LDA run on wurtzite AlN with Ca on 8.33% of the cation sites and Hf on 8.33% of the cation sites, (0001) film at +2% biaxial strain, one quasi-random Al40Ca4Hf4N48 cell (remark: not checked against measurements) finished: lattice constant a = 3.249 Å, lattice constant c = 4.905 Å
ωB97M-V//ωB97X-D3(BJ) run on gaseous AlH(NCO), name: hydrido(isocyanato)aluminium finished: Al 3p share of the extra electron's orbital in the relaxed anion = 43 %, Al 3s share of the extra electron's orbital in the relaxed anion = 35 %, H 1s share of the extra electron's orbital in the relaxed anion = 13 %, root-mean-square radius of the extra electron's orbital in the relaxed anion = 2.0 Å
transition-state theory on ωB97M-V//r²SCAN+rVV10 run on OH-terminated amorphous HfO₂ (6.7 OH nm⁻²), reaction aniline → aniline* (which only swaps a proton with the surface), 1.19 nm² cell, gas at 10 Pa (remark: r2SCAN+rVV10 missed its lab check on sticking probabilities; one patch of a glass that a learned potential made; other bonds change too; the saddle may be that of another motion; the step only swaps a proton, and leaves the molecule whole; with estimated vibrations) finished: log10 of the reverse rate constant in s⁻¹ (250 °C) = 1.3
ωB97M-V//ωB97X-D3(BJ) run on gas-phase reaction WF6 + Si(OOH)(OSiH3)3 → W(OOSi(OSiH3)3)F5 + HF, second reactant: a molecular model of a hydroperoxide; surface modeled: silica finished: Eckart tunneling factor at the highest transition state (100 °C) = 1.1, Eckart tunneling factor at the highest transition state (200 °C) = 1, Eckart tunneling factor at the highest transition state (300 °C) = 1, Eckart tunneling factor at the highest transition state (400 °C) = 1
r²SCAN run on w-AlN with a 180° domain wall on (112̄0), the armchair inversion boundary, at +5% biaxial strain across the polar axis (remark: not checked against measurements) finished: wall energy = 217.7 mJ/m², barrier for the whole wall to move one step = 175.6 mJ/m², change in polarization across the wall = 223.0 μC/cm²
r²SCAN + a wind-force scattering model run on Ru (P6₃/mmc), Re solute–vacancy exchange jump into a neighboring Ru site, 2.64 Å jump with fractional vector 0.33, 0.67, 0.5 (remark: this method missed its lab check; its sign is often wrong in transition metals) finished: electron-wind coefficient K, the wind's effective charge times the resistivity (negative if pushed along the electron flow) (current along the jump) = 185 μΩ cm, electron-wind coefficient K, the wind's effective charge times the resistivity (negative if pushed along the electron flow) (current along c) = 200 μΩ cm, electron-wind coefficient K, the wind's effective charge times the resistivity (negative if pushed along the electron flow) (current across c) = 159 μΩ cm
GGA-PBEsol run on PdAl (P2₁3), Pd_Al–V_Al defect complex (remark: not checked against measurements) finished: binding energy (positive if they attract) (Al vacancy and Pd on Al's site) = 0.26 eV
ωB97M-V without VV10//ωB97X-D3(BJ) run on gaseous Pd(PF3), name: (trifluorophosphine)palladium (remark: not checked against measurements) finished: mean static electronic polarizability = 7.79 Å³